Computed values

Calculations on orthorhombic Co<sub>7</sub>Ni<sub>3</sub> intermetallic in Amm2 with DFT-r2SCAN yield a bulk modulus K of 217 GPa. With DFT-r2SCAN, we obtain for trigonal Mg<sub>2</sub>Zn<sub>3</sub>Sb<sub>4</sub>O<sub>15</sub> in P3c1 a bulk modulus K of 188 GPa.